a Si dangling bond (backed by three C) near the interface of nitrided SiO2 on the polar faces of 4H-SiC, 0.7 Å into the 4H-SiC from interface 1, the Si face, (0001), of 4H-SiC against nitrided SiO2, total charge 0, reaction: Si-H + HF → Si-F + H2 / DFT-HSE06 (remark: one path at one site in one model; not checked against measurements) / initial-state energy relative to the isolated neutral passivated site and gas-phase HF: 0.09 eV / ΔETS relative to a lone neutral passivated DB and HF gas: 1.85 eV / reaction energy at infinite separation of reactants and products: -1.13 eV